Ra2MgF6 (radium magnesium fluoride) in I4/mmm by DFT (PBEsol) → elastic constant C33 85.32 GPa, elastic constant C44 36.70 GPa, Poisson's ratio (Hill average) 0.274, longitudinal speed of sound in a polycrystal 3.912 km/s, transverse speed of sound in a polycrystal 2.182 km/s, elastic Debye temperature 290.0 K
Cd2GeSiP4 in I-4 by DFT-LDA → hole mass (harmonic mean over directions) 0.251 m_e, shear modulus (Hill average) 41.46 GPa, Young's modulus (Hill average) 107.0 GPa, elastic constant C11 127.5 GPa, elastic constant C12 64.52 GPa, elastic constant C13 67.80 GPa
SrCa2Au3 intermetallic in P4/mmm, (101) face, 3.4 Å thick layer by r2SCAN+SOC → work function 3.04 eV
TiW intermetallic in Cmme, (010) face, 9.1 Å thick layer by PET-OMat-S (machine-learned potential) → surface energy 2.27 J/m²
Cu2SiSe3 (100) in Cmc2_1, 17.2 Å thick layer by vdW-DF3-opt1 → ionization energy 4.99 eV
VMo3Ge5Si3 in Pm, Sb incorporated on the Ge sublattice (site 1 of 5), site fraction 1/10 by DFT (r2SCAN) → substitution energy 0.38 eV
Co4Ga3Ge (cobalt gallium germanide) in P4/mmm, (110) face, 4.0 Å thick layer by DFT (PBEsol) → surface energy 1.66 J/m²
Ti2CoPd intermetallic in P4/mmm by MACE-MPA-0 (machine-learned potential) (remark: without LO-TO splitting) → highest zone-center phonon 254 cm⁻¹